Calculated properties

SCAN run on InBNP (P3m1, #156) (remark: without LO-TO splitting) finished: highest Γ-point phonon frequency = 911 cm^-1
PBEsol run on YAlO3 (P63/mmc, #194), on the lattice of InAlO3 finished: ⟨dNN⟩ = 1.922 Å, avg. NN distance at the Y site (6 neighbors) = 2.194 Å